PBE predicts that ZrV [Pm-3m] has an electronic density of states near the Fermi level (within about 0.4 eV) of 1.445 states/eV per atom, a spin polarisation in the vicinity of the Fermi level of -14.31 %, a maximum spin magnetic moment on a single atom of 1.635 μB, an intraband plasma frequency ωp (isotropic average) of 5.329 eV, an orientation-averaged ρλ product of 7.581 10⁻¹⁶ Ω m² and an alloy formation energy referenced to the Im-3m phases of vanadium and zirconium of 136.0 meV/atom. SCAN predicts that Ag5Pb2O6 [P-31m] has an electronic density of states near the Fermi level (within about 0.4 eV) of 0.111 states/eV per atom. r²SCAN gives C15 ZrMo2 [Fd-3m] an electronic density of states near the Fermi level (within about 0.4 eV) of 0.573 states/eV per atom. r²SCAN predicts that TiW [Cmmm] has an electronic density of states near the Fermi level (within about 0.4 eV) of 1.177 states/eV per atom.